Calculations on Ca3RuO6 (space group R-3, #148) with MS-PBEl yield a largest single-site spin moment (m_max) of 1.454 μ_B.

Calculations on the (010) face of SrCuCo2F8 (space group Cmmm, #65) (t_film = 10.8 Å) with HISS yield a largest single-site spin moment (m_max) of 2.742 μ_B.

Calculations on Mo substituting for Ge in post-perovskite MgGeO3 (space group Cmcm) (1 in 6) with DFT (PBEsol) (remark: doubtful: differences from other cells or methods may come from unequal k-meshes, smearings or other settings) yield a largest single-site spin moment (m_max) of 1.111 μ_B.

With r²SCAN+SOC, we obtain for Cr substituting for Ag in delafossite AgInO2 (space group R-3m) (25% Cr) (remark: doubtful: differences from other cells or methods may come from unequal k-meshes, smearings or other settings) a largest single-site spin moment (m_max) of 4.067 μ_B.

Calculations on the neutral V_Nb defect in Sr2LaNbN4 (space group Pmn21, #31) (simulation box of 32 atoms) with LAK (remark: doubtful: differences from other cells or methods may come from unequal k-meshes, smearings or other settings) yield a largest single-site spin moment (m_max) of 1.110 μ_B.

With r2SCAN meta-GGA, we obtain for a vanadium-for-Ta substitution (site 1 of 2) in 4Hb-TaS2 (1/12 substitution) a largest single-site spin moment (m_max) of 1.778 μ_B.

With HSE06 hybrid DFT, we obtain for TiCr2O6 (space group P-31m, #162) a largest single-site spin moment (m_max) of 1.987 μ_B.

Calculations on the (10-11) face of SrMn2F6 (space group P-31m, #162) (t_film = 14.0 Å) with optB88-vdW yield a largest single-site spin moment (m_max) of 4.614 μ_B.

Calculations on the (11-20) surface of SrCoAsO6 (space group P312) (4.9 Å film) with PBEsol+U yield a largest single-site spin moment (m_max) of 1.300 μ_B.

With r2SCAN meta-GGA, we obtain for Sc15SnO24 (space group C2, #5) a largest single-site spin moment (m_max) of 0.220 μ_B.

Calculations on AgMnO2 (space group C2/m) with r2SCAN meta-GGA (remark: not the ground state) yield a largest single-site spin moment (m_max) of 3.474 μ_B.

Calculations on the Ta_Mg defect in ringwoodite (Mg2SiO4) (1/8 substitution) with HSE06 hybrid DFT (remark: doubtful: two programs disagree under PBEsol) yield a largest single-site spin moment (m_max) of 0.701 μ_B.

With DFT (PBEsol), we obtain for the (010) face of USi (space group Pnma, #62) (t_film = 5.2 Å) (remark: doubtful: the result may have an error that comes from the set-up or the analysis) a largest single-site spin moment (m_max) of 1.357 μ_B.

With HSE06+D3(BJ), we obtain for a two-dimensional (2D) nanosheet of orthorhombic CuGeO3 (space group Pmma, #51) (2L) (remark: not the ground state) a largest single-site spin moment (m_max) of 0.767 μ_B.

With rMS-RPBEl, we obtain for a neutral H interstitial in zinc-blende BePo (space group F-43m) (32-atom cell) (remark: doubtful: differences from other cells or methods may come from unequal k-meshes, smearings or other settings) a largest single-site spin moment (m_max) of 0.266 μ_B.

With HSE06 hybrid DFT, we obtain for LaMoO4 (space group I41/amd, #141) a largest single-site spin moment (m_max) of 0.525 μ_B.